DFT results

SnAu<sub>4</sub>Y (space group P4/mmm, no. 123), neutral yttrium vacancy (V<sub>Y</sub>), 24-site supercell, all Δμ = 0 relative to the elemental phases; HSE06 hybrid DFT (remark: doubtful: it includes the strain energy of another functional's geometry); defect formation energy 3.9 eV
Ni<sub>3</sub>Mo (space group P6<sub>3</sub>/mmc, no. 194), neutral nickel vacancy (V<sub>Ni</sub>), 24-site supercell, μ_Ni at the Ni-rich limit; PET-OMat-S (machine-learned potential); defect formation energy 1.7 eV